Computed values

Si(111) slab with I surface coverage of 2.6 atoms per square nanometre, built from the bare (2×2) surface with adatoms and rest atoms, lateral cell area of 1.53 nm² by r2SCAN+rVV10 (remark: a rebuilt layer, which a real surface needn't reach; from a provisional projection) → mean ICOHP per I-Si bond, added I with 1 Si neighbors -5.26 eV, mean ICOBI per I–Si bond, added I with 1 Si neighbors 0.93